Calculations on Tl$_{3}$ZnBr$_{5}$ (I4/mcm) with DFT (r2SCAN) yield a high-frequency dielectric constant ε$_{∞}$ (r2SCAN) of 4.70.

Calculations on NaYHg2O4 (R-3m) with DFT (r2SCAN) yield a mass per unit volume of 6.99 g/cm³ and a cohesive energy (E$_{coh}$) of 3.73 eV/atom.

With DFT (r2SCAN), we obtain for RbK(NO3)2 (R3m) a cell volume per atom of 16 Å³/atom.

Calculations on W2CoNiSi2 (Cmcm) with DFT (r2SCAN) yield a K$_{0}$ of 297 GPa.

With DFT (r2SCAN), we obtain for α-Zr$_{2}$N$_{2}$S a mass per unit volume of 5.52 g/cm³ and an energy above the convex hull of competing phases of 11 meV per atom.

With DFT (r2SCAN), we obtain for B$_{3}$O$_{4}$F (P2$_{1}$/c) a mass per unit volume of 1.93 g/cm³, an energy above the convex hull of competing phases of 35 meV per atom and a cohesive energy (E$_{coh}$) of 6.44 eV/atom.

With DFT (PBEsol), we obtain for PaOs$_{4}$B$_{4}$ (P4$_{2}$/n) a net spin moment of 0.0 μ_B/atom.

Calculations on Pd$_{6}$Pt$_{2}$Se (Cmmm) with DFT (PBE) yield a mass per unit volume of 12.67 g/cm³, an energy above the convex hull of competing phases of 32 meV per atom, a cohesive energy (E$_{coh}$) of 4.07 eV/atom and a density of states at the Fermi energy of 1.28 per eV per atom.

Calculations on Pt$_{5}$InP (P4/mmm) with DFT (r2SCAN) yield an E$_{form}$ of -0.5 eV/atom.

With DFT (r2SCAN), we obtain for CaHfN2 (R-3m) a mass per unit volume of 7.88 g/cm³ and a cohesive energy (E$_{coh}$) of 6.32 eV/atom.

With DFT (r2SCAN), we obtain for Y$_{6}$PtSb$_{2}$ (P$\bar{6}$2m) a net spin moment of 0.5 μ_B/atom.

Calculations on NaCoS$_{2}$ (R$\bar{3}$m) with hybrid DFT (HSE06) yield a calculated band gap of 2.0 eV.